[r²SCAN+D3(BJ)] W₂VSnS₈ (space group No. 44): E_form = -0.75 eV/atom
[SevenNet-l3i5+D3(BJ) (machine-learned potential)] In₅Al₂NP₆ (space group No. 8): E_form = -0.24 eV/atom